Within PBEsol + spin-orbit coupling, NbHf2Te2 (I4/mmm) is found to have a ρ (I ∥ a) at 300 K of 24 micro-ohm cm and a c-axis resistivity at 300 K of 78 micro-ohm cm.